Simulation summary

crystal; case; theory; remark; ΔEB(N 1s) relative to the perfect crystal (initial state, mean of 2 atoms 2.3 Å from the defect centre) [eV]; ΔEB(N 1s) relative to the perfect crystal (initial state, mean of 2 atoms 2.7 Å from the defect centre) [eV]; ΔEB(N 1s) relative to the perfect crystal (initial state, mean of 2 atoms 2.9 Å from the defect centre) [eV]; ΔEB(N 1s) relative to the perfect crystal (initial state, mean of 2 atoms 3.0 Å from the defect centre) [eV]; N 1s XPS binding energy shift from the pristine host (initial-state approximation, one atom 3.6 Å away from the defect center) [eV]
hexagonal boron nitride; magnesium–boron defect pair (Mg_B–B_N), defect charge +1, lattice constants taken from experiment; r2SCAN; such values missed their lab check; 1.30; 1.01; 0.60; 1.75; 1.47